{"formula": "bare Co(0001)", "case": "surface Co atom (bonded to 9 Co, and to 2 C and Ru of the adsorbate; 0.1 Å above the adsorbate-free surface's top heavy atom) beside intact adsorbed tricarbonyl(1,3-cyclohexadiene)ruthenium, coverage 1.19 per nm²", "xc": "r2SCAN ΔSCF on r2SCAN+rVV10 geometries", "remark": "its lab check passed, but had no case like this; about the mean of a spin-split line", "core-level Co 2p3/2 binding-energy shift (relative to the substrate's own line) [eV]": -0.10, "initial-state part of the Co 2p3/2 shift (relative to the substrate's own line) [eV]": -0.20, "final-state (screening) part of the Co 2p3/2 shift (relative to the substrate's own line) [eV]": 0.10}